ordered Mg0.5Zn0.5Te (P-4m2) was studied in EV93, where its calculated smallest direct gap equals 2.179 eV.
titanium diantimonide (P4/nmm) was studied in DFT (r2SCAN), where its density equals 7.156 g cm⁻³, its mean nearest-neighbour (NN) spacing equals 2.873 angstrom, its lattice constant a equals 4.058 angstrom, its unit-cell parameter c equals 8.213 angstrom and its mean Ti-site bond distance (CN = 9) equals 2.989 angstrom.
BiLuSrBaO6 (F-43m) was studied in r²SCAN+D3(BJ), where its conduction-band effective mass equals 0.32 m_0.
Within rMS-RPBEl, TeO3 (R-3c) (+0.8% biaxial strain in the (10-10) plane) is found to have a strain-induced change in total energy of 0.991 meV/atom and a mean in-plane stress σ_∥ (positive = tensile) of 2.034 GPa.
Hf2Si3C4Ge (R3m) (at 6 GPa) was studied in DFT (r2SCAN), where its mean atomic volume equals 13.9 Å^3/atom.
Within SevenNet-0 (machine-learned potential), ordered Cd0.4Zn0.6O (R3m) is found to have a lowest optical-branch frequency at the BZ center (negative for an imaginary mode) of 35.26 cm^-1.
tantalum digermanide (P4/nmm) was studied in mBEEF, where its E_f equals -0.12 eV atom⁻¹.
Within DFT (r2SCAN), HgSrAsH (P3m1) is found to have a mean atomic volume of 21.4 Å^3/atom.